Computed values

PBEsol gives Ti2Ru3Ni2Al3 (P4mm, no. 99) a density of states within about 0.2 eV of the Fermi level of 0.372 states/eV per atom, a shear modulus (Hill average) of 107.1 GPa, a Young's modulus (Hill average) of 273.0 GPa, an elastic constant C11 of 342.6 GPa, an elastic constant C12 of 137.2 GPa and an elastic constant C13 of 120.9 GPa.
LDA gives Ti6In2N (P-3m1, no. 164) a density of states within about 0.2 eV of the Fermi level of 1.252 states/eV per atom.